DFT results

DFT (PBEsol) run on tetragonal ordered Sr0.5Ca0.5F2 (space group P4/mmm, no. 123) (remark: without LO-TO splitting) finished: highest zone-center phonon = 372 cm⁻¹
mBEEF run on orthorhombic Ta3Nb2Bi (space group Cmmm, no. 65) finished: volume = 18.4 Å³ per atom